At the r2SCAN+rVV10 level, ordered CuIn₀.₅Al₀.₅Se₀.₅S₁.₅ (11-1) (P1, No. 1) shows a surface formation energy of 0.68 J m⁻².

At the r2SCAN meta-GGA level, V₈CrCa₇O₁₆ (01-1) (P1, No. 1) (remark: may be polar) shows a surface formation energy of 1.01 J m⁻².